## Ta₂Mo₂Co₁₁Ni in Amm2, orthorhombic
MACE-MPA-0 (machine-learned potential) results
frequency of the lowest Γ-point optical mode (negative values denote imaginary frequencies): 86.62 1/cm